Simulation summary

Q: What does HSE06 on r2SCAN geometries give for a Ga atom (bonded to 4 O; 3.71 Å from the defect) at an O vacancy holding one H (charge +1; as H on metal; the missing O was bonded to 4 In; nearest metals In at 2.1 Å, In at 2.2 Å, In at 2.3 Å, Ga at 3.3 Å and In at 3.6 Å) in a-In-Ga-O (cation ratio In:Ga = 1:2) (remark: such values missed their lab check; a learned potential made the glass)?
A: The nuclear quadrupole coupling constant C_Q of ⁷¹Ga is 22.5 MHz.

Task: estimate the LAK on r2SCAN geometries result for a Ga atom (bonded to 4 O; 3.34 Å from the defect) at interstitial H (charge +1; as a hydroxyl; nearest metals Ga at 2.4 Å, Zn at 2.5 Å, Zn at 2.7 Å, Zn at 2.7 Å and Zn at 3.2 Å) in low-density amorphous InGaZnO<sub>4</sub> (4.75 g/cm³) (remark: such values missed their lab check; a learned potential made the glass).
Answer: nuclear quadrupole coupling constant C_Q of ⁷¹Ga 14.4 MHz

Q: What does r²SCAN give for a Ga atom (bonded to 4 O; 3.25 Å from the defect) at an O vacancy holding one H (charge -1; as H on metal; the missing O was bonded to 1 Ga and 2 Zn; nearest metals Zn at 1.6 Å, Ga at 1.6 Å, Zn at 2.2 Å, Zn at 2.6 Å and In at 3.3 Å) in amorphous mixed oxide of indium, gallium and zinc in the atomic proportions 2:1:1 (remark: such values missed their lab check; a learned potential made the glass; the structure isn't a minimum in HSE06; it may ionize in a larger cell; metals trap two of the electrons, and in HSE06 such forms are almost never as stable as charge +1; the sign means little, as η is near 1)?
A: The nuclear quadrupole coupling constant C_Q of ⁷¹Ga is 9.8 MHz and the η<sub>Q</sub> is 0.92.

Task: estimate the r²SCAN result for a Ga atom (bonded to 4 O at 1.86 to 1.90 Å) (the lower in coupling of 2 such) in glassy Ga<sub>2</sub>O<sub>3</sub> (quenched, defect-free, sample ID 3) (remark: such values missed their lab check; a learned potential made the glass; the sign means little, as η is near 1).
Answer: nuclear quadrupole coupling constant C_Q of ⁷¹Ga -17.0 MHz and η<sub>Q</sub> 0.95

Task: estimate the HSE06 on r2SCAN geometries result for a Ga atom (bonded to 4 O at 1.80 to 1.88 Å) in amorphous mixed oxide of indium, gallium and zinc in the atomic proportions 1:4:1 (quenched, defect-free, sample ID 2) (remark: such values missed their lab check; a learned potential made the glass; the sign means little, as η is near 1).
Answer: nuclear quadrupole coupling constant C_Q of ⁷¹Ga 14.9 MHz

Task: estimate the LAK on r2SCAN geometries result for a Ga atom (bonded to 5 O; 2.75 Å from the defect) at an O vacancy holding one H (charge -1; as H on metal; the missing O was bonded to 3 Ga; nearest metals Ga at 1.5 Å, Ga at 1.7 Å, Ga at 2.1 Å, Ga at 3.2 Å and Ga at 3.4 Å) in a-Ga-Zn-O (cation ratio Ga:Zn = 5:1) (remark: such values missed their lab check; a learned potential made the glass; metals trap two of the electrons, and in HSE06 such forms are almost never as stable as charge +1).
Answer: nuclear quadrupole coupling constant C_Q of ⁷¹Ga 19.0 MHz

Q: What does HSE06 on r2SCAN geometries give for a Ga atom (bonded to 4 O; 3.67 Å from the defect) (the higher in coupling of 2 such) at an O vacancy holding one H (charge -1; as H on metal; the missing O was bonded to 2 Ga and 2 Zn; nearest metals Ga at 1.8 Å, Zn at 2.6 Å, Zn at 2.8 Å, Zn at 3.3 Å and Zn at 3.4 Å) in a-Ga-Zn-O (cation ratio Ga:Zn = 1:2) (remark: such values missed their lab check; a learned potential made the glass; metals trap two of the electrons, and in HSE06 such forms are almost never as stable as charge +1; includes a lasting rearrangement of the glass)?
A: The nuclear quadrupole coupling constant C_Q of ⁷¹Ga is 22.2 MHz.

Q: What does HSE06 on r2SCAN geometries give for a Ga atom (bonded to 4 O; to 5 O without the defect; 2.22 Å from the defect) at an O vacancy holding two H (charge +2; as one H on metal and a hydroxyl; the missing O was bonded to 3 Ga; nearest metals Ga at 2.0 Å, Ga at 2.2 Å, Ga at 2.6 Å, Ga at 3.2 Å and Ga at 3.4 Å) in a-In-Ga-O (cation ratio In:Ga = 1:5) (remark: such values missed their lab check; a learned potential made the glass)?
A: The nuclear quadrupole coupling constant C_Q of ⁷¹Ga is -23.7 MHz.

Q: What does LAK on r2SCAN geometries give for a Ga atom (bonded to 4 O; to 5 O without the defect; 2.17 Å from the defect) at an O vacancy (charge +2; the missing O was bonded to 1 In and 3 Ga; nearest metals Ga at 2.2 Å, In at 2.3 Å, Ga at 2.5 Å, Ga at 2.6 Å and Ga at 3.0 Å) in amorphous In-Ga-Zn oxide (In:Ga:Zn = 1:3:2) (remark: such values missed their lab check; a learned potential made the glass)?
A: The nuclear quadrupole coupling constant C_Q of ⁷¹Ga is -13.6 MHz.

Q: What does r²SCAN give for a Ga atom (bonded to 4 O; 3.32 Å from the defect) at interstitial H (charge -1; as H on metal; nearest metals Ga at 1.7 Å, In at 2.0 Å, Ga at 3.3 Å, In at 3.3 Å and In at 3.4 Å) in a-In-Ga-O (cation ratio In:Ga = 1:1) (remark: such values missed their lab check; a learned potential made the glass; usually not the lowest form at this charge)?
A: The nuclear quadrupole coupling constant C_Q of ⁷¹Ga is 11.9 MHz and the η<sub>Q</sub> is 0.33.

Task: estimate the LAK on r2SCAN geometries result for a Ga atom (bonded to 5 O; 3.94 Å from the defect) at interstitial H (charge +1; as a hydroxyl; nearest metals In at 2.5 Å, Zn at 2.7 Å, In at 2.8 Å, Ga at 2.9 Å and In at 3.1 Å) in amorphous In-Ga-Zn oxide (In:Ga:Zn = 2:1:2) (remark: such values missed their lab check; a learned potential made the glass).
Answer: nuclear quadrupole coupling constant C_Q of ⁷¹Ga 12.1 MHz

Task: estimate the LAK on r2SCAN geometries result for a Ga atom (with a share of the trapped electrons; neighbours O at 1.91, 2.02 and 2.04 Å; nearest metal Zn at 2.63 Å; 1.41 Å from the defect) at an O vacancy holding one H (charge -1; as H on metal; the missing O was bonded to 2 Ga and 1 Zn; nearest metals Ga at 1.4 Å, Zn at 1.5 Å, Ga at 2.1 Å, Zn at 3.1 Å and Ga at 3.3 Å) in a-Ga-Zn-O (cation ratio Ga:Zn = 2:1) (remark: such values missed their lab check; a learned potential made the glass; metals trap two of the electrons, and in HSE06 such forms are almost never as stable as charge +1).
Answer: nuclear quadrupole coupling constant C_Q of ⁷¹Ga -33.9 MHz and η<sub>Q</sub> 0.44